Calculated properties

Q: What does MACE-MPA-0 (machine-learned potential) give for Cs2LiAlI6 [P4/mmm]?
A: The volume is 41.9 Å³/atom.